* gas-phase reaction SbCl3(thf) → SbCl3 + THF, thf: tetrahydrofuran: PBE0-D3(BJ) (remark: a ligand is only loosely held) Sb-L bond length in the reactant (L = leaving ligand, bound through O) 2.714 angstrom, cumulative Wiberg-Mayer bond order of the leaving ligand to the remaining fragment 0.11, atoms-in-molecules (AIM) charge on the leaving ligand in the reactant 0.02 e, electronic bond dissociation energy without fragment relaxation 51 kJ/mol
* gas-phase reaction Sb(OH) → Sb + OH: PBE0-D3(BJ) Sb-L bond length in the reactant (L = leaving ligand, bound through O) 1.969 angstrom, cumulative Wiberg-Mayer bond order of the leaving ligand to the remaining fragment 0.92, relaxed force constant of the bond that breaks 315 N/m, atoms-in-molecules (AIM) charge on the leaving ligand in the reactant -0.61 e, electronic bond dissociation energy without fragment relaxation 301 kJ/mol